Calculated properties

formula, symmetry, theory, computed minimum direct band gap [eV]
Ca2BiI, R-3m, GW (G0W0@r²SCAN), 1.968
K1 Mg2 Rb1 Sb2, P4mm, vdW-DF-cx, 1.338